Calculated properties

[r2SCAN+rVV10] SnS1.256O0.744 (space group P-3m1), random alloy (remark: The cell didn't keep the structure that is given, since its atoms lie 0.36 Å (rms) from their sites, so its values are those of a distorted form): average Sn–S bond length = 2.55 Å, average Sn–O bond length = 2.13 Å
[DFT (r2SCAN)] Gd1.25Bi0.75Sn2O7 (space group Fd-3m), random alloy (remark: The cell didn't keep the structure that is given, since the atoms of one kind of site moved 0.17 Å together, so its values are those of a distorted form): average Gd–O bond length = 2.47 Å, average Bi–O bond length = 2.54 Å
[DFT (r2SCAN)] SrCuTe0.5S0.5F (space group P4/nmm), random alloy (remark: The cell didn't keep the structure that is given, since its atoms moved up to 1.4 Å from their sites, so its values are those of a distorted form): average Cu–Te bond length = 2.71 Å, average Cu–S bond length = 2.53 Å
[r2SCAN+rVV10] Pb0.257Ge0.743Te (space group Fm-3m), random alloy (remark: The cell didn't keep the structure that is given, since the atoms of one kind of site moved 0.17 Å together, so its values are those of a distorted form): average Pb–Te bond length = 3.20 Å, average Ge–Te bond length = 3.07 Å
[r2SCAN+rVV10] Cd0.875Pb0.125S (space group P63mc), random alloy (remark: The cell didn't keep the structure that is given, since its atoms moved up to 1.0 Å from their sites, so its values are those of a distorted form): average Cd–S bond length = 2.54 Å, average Pb–S bond length = 2.82 Å
[DFT (r2SCAN)] SrHf0.25Ru0.75O3 (space group I4/mcm), random alloy (remark: The cell didn't keep the structure that is given, since the atoms of one kind of site moved 0.23 Å together, so its values are those of a distorted form): average Hf–O bond length = 2.05 Å, average Ru–O bond length = 1.99 Å
[DFT (r2SCAN)] Pd0.733Zn0.267Cu (space group Pm-3m), random alloy (remark: The cell didn't keep the structure that is given, since its atoms lie 0.32 Å (rms) from their sites and it was strained by 10%, so its values are those of a distorted form): average Pd–Cu bond length = 2.62 Å, average Zn–Cu bond length = 2.61 Å
[DFT (r2SCAN)] Ge0.5Pt0.5O2 (space group P42/mnm), random alloy (remark: The cell didn't keep the structure that is given, since the atoms of one kind of site moved 0.14 Å together, so its values are those of a distorted form): average Ge–O bond length = 1.91 Å, average Pt–O bond length = 1.99 Å